Calculations on the H_i–V_O complex in quartz (silica) [P3221, No. 154] (N↑ − N↓ equivalent to 1 μB at q = 0 and 0 μB at q = -1, higher-lying local minimum at q = 0) with r2SCAN (remark: one charge is never the lowest (negative U); one vibration describes it poorly; such values missed their lab check) yield a S (q = 0, from the q = -1 geometry) of 60, an effective phonon energy at charge 0, 0/-1 configuration coordinate of 30 meV, a S (q = -1, from the q = 0 geometry) of 61, an effective phonon energy at charge -1, 0/-1 configuration coordinate of 39 meV and a free-to-bound emission linewidth at 0 K (hole capture in charge state -1) of 0.53 eV.